{"compound": "amorphous SiO2 of ordinary density, built by bond switching", "system": "one He atom, at one cell's bottleneck, in a ring of 7 Si and 7 O atoms, centred 2.44 Å from the nearest atom of the undisturbed glass, closest contact He to O 2.47 Å", "method": "r²SCAN+rVV10", "remark": "this method missed its lab check on average over such films; the glass is a bond-switching model", "permeation barrier (highest point on the lowest-barrier path through the glass, relative to the free gas) [eV]": 0.08, "diffusion barrier (highest point on the lowest-barrier path through the glass, relative to the lowest-energy site) [eV]": 0.13, "ZPVE contribution to the permeation energy barrier [eV]": 0.04}
{"compound": "organosilicate glass (SiCOH) with two methyl groups to three Si (modelled as Si27C18O45H54)", "system": "one H2 molecule, at one cell's bottleneck, centred 1.9 Å from the nearest atom of the undisturbed glass, closest contact H to H 2.34 Å", "method": "PBE0-D3(BJ) on r²SCAN+rVV10 geometries", "remark": "not checked against measurements; the glass is a bond-switching model", "permeation barrier (highest point on the lowest-barrier path through the glass, relative to the free gas) [eV]": 0.00, "diffusion barrier (highest point on the lowest-barrier path through the glass, relative to the lowest-energy site) [eV]": 0.13}